Q: What does r2SCAN give for the (001) surface plane of tetragonal NbPd5Ag2 (I4/mmm, #139)?
A: The E_surf is 1.14 J m-2.

Q: What does r²SCAN+rVV10 give for the (0001) surface plane of rhombohedral GeP2S6 (R3, #146)?
A: The E_surf is 0.15 J m-2.

Task: estimate the r2SCAN result for the (001) surface of Hf8ON2 (C2/m).
Answer: E_surf 1.82 J m-2

Q: What does r2SCAN give for the (100) surface plane of cubic Tl3TaSe4 (thallium tantalum selenide) (I-43m, #217)?
A: The E_surf is 0.18 J m-2.

Task: estimate the r2SCAN result for the (100) surface of cubic CdO2 (Pa-3).
Answer: E_surf 0.69 J m-2

Q: What does r2SCAN give for the (100) surface plane of orthorhombic Mg2ZnTe3 (Cmc21, #36)?
A: The E_surf is 0.30 J m-2.

Task: estimate the r2SCAN result for the (111) surface plane of antiperovskite Ti3TlN.
Answer: E_surf 1.76 J m-2

Q: What does r2SCAN give for the (02-21) surface plane of PuNi3-type YIr3?
A: The E_surf is 2.16 J m-2.